First-principles data

1. Cu3Pt (No. 221): r2SCAN meta-GGA density ρ 12.83 g/cm3, energy above the lowest-energy combination of other phases -21 meV atom⁻¹, E_coh 4.49 eV/atom, electronic density of states at the Fermi level N(EF) 0.39 per eV per atom
2. MgY4S2 (No. 63): r2SCAN+rVV10 density ρ 4.16 g/cm3, energy above the lowest-energy combination of other phases 22 meV atom⁻¹, E_coh 4.95 eV/atom, electronic density of states at the Fermi level N(EF) 0.62 per eV per atom
3. CoRh2O4 (cobalt rhodite) (No. 227): r2SCAN meta-GGA density ρ 7.11 g/cm3, energy above the lowest-energy combination of other phases 14 meV atom⁻¹, E_coh 4.86 eV/atom
4. AsSe2 (No. 5): r2SCAN+rVV10 density ρ 4.82 g/cm3, energy above the lowest-energy combination of other phases 13 meV atom⁻¹, E_coh 2.91 eV/atom